{"formula": "α-cristobalite SiO2(101) surface with 4.9 single silanol groups per nm²", "case": "band of the Si-O stretch of O bonded to Hf and Si (mixed with the Hf-O stretch of O bonded to Hf and Si; one mode per cell) at the reacting site after the step O-Hf(NEtMe)(OH)2* + H2O → O-Hf(OH)3* + HNEtMe (earlier: Hf(NEtMe)4 binds at O-H and loses NEtMe as HNEtMe, then H2O replaces the grafted group's NEtMe with OH, releasing HNEtMe (twice)), 1.6 nm² surface cell", "xc": "r²SCAN+rVV10", "remark": "the product may have lower forms", "mean length of the bonds involved in the stretch [Å]": 1.608, "Cartesian interatomic force constant along the bond [eV/Å²]": 26.6, "portion of the band attributable to the stated motion [%]": 53}